{"formula": "rhombohedral ordered NaTa0.5Nb0.5O3", "sg": "R3", "xc": "PBEsol", "remark": "doubtful: the cell and its end members may not have kept one structure", "formation energy referenced to the R3c phases of NaNbO3 and NaTaO3 [meV per atom]": 2.133}